Calculated properties

formula & case & theory & remark & Hf 4f7/2 core-level binding energy (CLBE, from the surface's pre-adsorption vacuum level, aligned to one measured peak) [eV] \\
\hline
aminated monoclinic HfO$_{2}$(001) (bridging NH$_{2}$: 3.8 nm⁻², bridging OH: 3.8 nm⁻²) & surface Hf atom (bonded to 5 O and N, and to O of the adsorbate; 1.2 Å below the adsorbate-free surface's top heavy atom) beside intact adsorbed acetylacetone (enol), surface concentration Γ = 0.95 nm⁻² & r²SCAN ΔSCF on r²SCAN+rVV10 geometries & its lab check passed, but had no case like this; the surface is metastable, as it has a lower form; its calibration, in a metal, may not carry over; at best metastable, as a reacted form is lower; less sure for a transition metal in a compound & 20.76 \\